Calculated properties

1. orthorhombic Sn2F3Br (Cmcm): DFT (r2SCAN) mass density 4.798 g cm⁻³, avg. NN distance rNN 2.356 angstrom, cell length a 4.225 angstrom, cell parameter along the b axis 13.88 angstrom, c-axis lattice parameter 8.834 angstrom, avg. NN distance at the Br site (15 neighbors) 3.638 angstrom
2. monoclinic TaVIr10 (C2/m): hybrid DFT (HSE06) calculated VBM–CBM gap 0.00 eV
3. tetragonal Cs3RbSe2 (P-4m2): PET-MAD-S 1.6 (machine-learned potential) formation energy per atom -1.28 eV per atom
4. tetragonal WPd3 (I4/mmm): r2SCAN+D3(BJ)-ATM electronic DOS in a window of about ±0.2 eV centered on the Fermi energy 0.612 states/eV per atom, Fermi-surface average of vF 4.208 10⁵ m/s
5. monoclinic Zn3In3As2PTe3 (Cm): BLYP+D3 (remark: doubtful: the gap is so narrow that the bands may be inverted) conduction-band effective mass 0.03 m_e
6. orthorhombic Nb2CoNi5 (C222): MACE-MPA-0 (machine-learned potential) formation energy per atom -0.25 eV per atom
7. tetragonal NaCuC2 (P4/mmm), -1% strain applied along the [100] axis: r2SCAN+D4 (remark: doubtful) ε∞ (isotropic average) 4.646, orientationally averaged refractive index in the long-wavelength limit 2.155
8. tetragonal TiTaSb (I4/mmm), +3.6% shear, axes [001] and [110]: HSE03 calculated VBM–CBM gap 0.00 eV